Computed values

According to UppASD on a fit to orders in HSE06, AgClCuFFeO2 [P4/nmm] (couplings: orders-hse06, transition: Néel, kelvin: 300) has a frequency of the highest-energy spin-wave excitations at 300 K of 45.9 THz, a highest-energy magnon linewidth at 300 K of 8.0 THz and a T_N used for spin dynamics of 407 K.